## RuCo2PdSi8 (P4/mmm, tetragonal)
RPBE results
ΔHf: -0.29 eV atom⁻¹

## CsSnI2Br perovskite (P4/mmm, tetragonal)
SCAN results
ΔHf: -1.25 eV atom⁻¹